Calculated properties

PBEsol run on Ti2MoAl5 (Pmmm) (remark: without LO-TO splitting) finished: highest-frequency Γ mode without LO–TO splitting = 369 cm⁻¹
HSE06 run on Na2TeO4 (sodium tellurate) (I4/mmm) finished: calculated bandgap = 3.02 eV
PBEsol run on WN2 (tungsten dinitride) (P-6m2) (remark: without LO-TO splitting) finished: highest-frequency Γ mode without LO–TO splitting = 1092 cm⁻¹
optB86b-vdW run on TiNiPd2 (P4/mmm), at a pressure of 3 GPa finished: mean atomic volume = 13.5 A^3/atom
PET-OMAD-S+D3(BJ) (machine-learned potential) run on HgZn2SeTe2 (Imm2) finished: mean atomic volume = 27.1 A^3/atom
r2SCAN run on Hf4CO (P2/m) finished: formation enthalpy = -1.33 eV per atom
HSE06+D3(BJ) run on Bi3SbS4Te2 (Pm) finished: formation enthalpy = -0.31 eV per atom
MACE-MPA-0 (machine-learned potential) run on PbGeTe4 (I422), +1% biaxial strain in the (001) plane, other dimensions held finished: lowest optical phonon frequency at Γ (imaginary shown as negative) = -102.3 cm⁻¹
PBEsol run on CsMg2Cd2P3 (R-3m) (remark: doubtful) finished: static dielectric constant = 16.7
PBEsol run on LiSbF6 (lithium hexafluoroantimonate) (Fm-3m) finished: static dielectric constant = 5.5
PBEsol run on In5N2PAs2 (R3m), +1.6% biaxial strain in the (0001) plane finished: lowest optical phonon frequency at Γ (imaginary shown as negative) = 31.92 cm⁻¹
PBEsol run on Zr2Ti3Ir (R-3m) finished: lowest optical phonon frequency at Γ (imaginary shown as negative) = 104.3 cm⁻¹
rMS-RPBEl run on MgCdZn2S4 (I-42m), uniaxially strained by +1.5% along [110] finished: mean atomic volume = 22.5 A^3/atom
PBEsol run on TiRuPdGa (I-4m2) finished: calculated bandgap = 0.00 eV
HSE06 run on Ta5Pt2 (I4/mmm) finished: mean atomic volume = 17.3 A^3/atom
HSE06 run on TeSe3 (R-3c) finished: mean atomic volume = 24.2 A^3/atom
SCAN+rVV10 run on ordered Cs0.5Rb0.5I (P4/mmm) (remark: doubtful) finished: hole effective mass (harmonic mean over directions) = 0.906 m_e
PBEsol run on NaK2I3 (I4/mmm) finished: incompressibility = 13 GPa
PBEsol run on Rb2TlPO4 (I-42m) (remark: doubtful) finished: hole effective mass (harmonic mean over directions) = 2.870 m_e
rSCAN run on NbMn4Mg (F-43m) finished: net spin moment = 2.12 Bohr magnetons per atom
HSE06 run on Na3TaS4 (sodium tetrathiotantalate) (I-42m) finished: effective mass of electrons = 1.02 m_e
r2SCAN run on Sc2Zn3Al (Cm) finished: mean atomic volume = 17.5 A^3/atom
PBEsol run on CrB-type nickel monoboride, [010]–[100] shear strain: +4.5% finished: lowest optical phonon frequency at Γ (imaginary shown as negative) = 208.7 cm⁻¹
r2SCAN run on Cs2CaCd2Te4 (C2/m) finished: mean atomic volume = 38.8 A^3/atom